Calculated properties

According to PBEsol, Ba2TlNbO6 (R-3) has a mean electron mass of 0.37 m_e. According to SCAN, ordered Al0.5Ga0.5N (No. 156) has a mean electron mass of 0.24 m_e. At the SG4 level, gamma-tellurium dioxide (under uniaxial strain of -2% in the [001] direction) shows a mean electron mass of 0.61 m_e. According to HISS, Nb2Re2S7Te (Pm) (+0.5% uniaxial strain along [010]) has a mean electron mass of 0.80 m_e. At the PBEsol level, CaY2ZrO6 (R3) shows a mean electron mass of 0.66 m_e. According to PBEsol, Br6 Hg1 Sb1 Tl1 (No. 149) has a mean electron mass of 0.90 m_e. According to TASK, ordered Ga0.125Al0.875P0.25As0.75 (No. 6) (-2% (100) biaxial strain) has a mean electron mass of 0.32 m_e. At the WC level, La1 Te2 Tl1 (No. 166) shows a mean electron mass of 0.78 m_e.